RPBE//rev-vdW-DF2 predicts that the reaction SiCl* + H* → HCl* + Si* on Si-terminated tetragonal MoSi2(112) precovered with 7.3 Si per nm² (1.24 nm² cell) (remark: the surface itself rearranges; the layer rearranges into a lower form than its reference; the barrier may be too high, as the path starts above the reactants' lowest state; the search may have missed a lower arrangement of the layer) has an Ea relative to separately adsorbed reactants of 1.93 eV and an Ea,rev (from separately adsorbed products) of 0.37 eV.